Calculated properties

compound; symmetry; system; theory; remark; result
Sr2Ge3Se8; C2/m; at 2 GPa; DFT-PBEsol; -; density of states within about 0.4 eV of the Fermi energy 0.322 states/eV per atom
TiRuSi; Pnma; -4.5% biaxial strain in the (001) plane; DFT-HSE06; -; "density of states within about 0.4 eV of the Fermi energy 0.161 states/eV per atom; energy difference ΔE with respect to the unstrained lattice 41.09 meV per atom; mean in-plane normal stress in the tension-positive convention -11.45 GPa"
Sn4Zn4Te3Se5; Cmm2; Cmm2 order with 25% unlike pairs; vdW-DF; -; density of states within about 0.4 eV of the Fermi energy 0.098 states/eV per atom
Ti5Si3; P63/mcm; -; mBEEF; -; density of states within about 0.4 eV of the Fermi energy 0.644 states/eV per atom
LaY3Si4; Amm2; Amm2 order with 50% unlike pairs; DFT-r2SCAN; -; "density of states within about 0.4 eV of the Fermi energy 0.608 states/eV per atom; relative energy vs. the Amm2 ordering with 39% heteroatomic pairs -20.63 meV per atom"
Nb6MoPd; Fmmm; -; DFT-r2SCAN; -; density of states within about 0.4 eV of the Fermi energy 0.817 states/eV per atom
Fe4N3; I4/mmm; spins alternating (100) planes; rMS-RPBEl; -; "density of states within about 0.4 eV of the Fermi energy 0.791 states/eV per atom; highest spin moment of any atom 2.086 Bohr magnetons"
V8CrMo3; C2/m; +0.5% biaxial strain in the (100) plane; DFT-HSE06; -; "density of states within about 0.4 eV of the Fermi energy 0.848 states/eV per atom; energy difference ΔE with respect to the unstrained lattice 0.717 meV per atom; mean in-plane normal stress in the tension-positive convention 1.644 GPa"
Mg6FeCoC8; P-1; -; BEEF-vdW; -; "density of states within about 0.4 eV of the Fermi energy 0.215 states/eV per atom; spin polarization near EF -6.05 %; highest spin moment of any atom 1.126 Bohr magnetons"
Li3MgPd4Zn4; Cm; -; DFT-r2SCAN; -; density of states within about 0.4 eV of the Fermi energy 0.251 states/eV per atom
Ti3C2As; P63/mmc; -1% biaxial strain in the (10-10) plane; DFT-HSE06; -; "density of states within about 0.4 eV of the Fermi energy 0.333 states/eV per atom; energy difference ΔE with respect to the unstrained lattice 1.818 meV per atom; mean in-plane normal stress in the tension-positive convention -2.954 GPa"
Nb6MoCo5; Immm; -; DFT-r2SCAN; -; "density of states within about 0.4 eV of the Fermi energy 0.545 states/eV per atom; spin polarization near EF 38.97 %; highest spin moment of any atom 1.705 Bohr magnetons"
NbWMn4; P-3m1; +3% biaxial strain in the (0001) plane, other dimensions held; vdW-DF3-opt1; doubtful: the average over energy may be far from the value at the Fermi level itself, and can even change the other way; density of states within about 0.4 eV of the Fermi energy 1.498 states/eV per atom
Y6Co4AgAu; I4/mmm; -; DFT-r2SCAN; -; "density of states within about 0.4 eV of the Fermi energy 0.561 states/eV per atom; spin polarization near EF 14.29 %; highest spin moment of any atom 1.474 Bohr magnetons"
ZrMo3S6Te2; P3m1; -; rev-vdW-DF2; -; density of states within about 0.4 eV of the Fermi energy 0.227 states/eV per atom
CaLaPt2Ni6B2; P6/mmm; +2% biaxial strain in the (0001) plane; DFT-PBEsol; -; "density of states within about 0.4 eV of the Fermi energy 0.485 states/eV per atom; energy difference ΔE with respect to the unstrained lattice 9.948 meV per atom; mean in-plane normal stress in the tension-positive convention 5.863 GPa"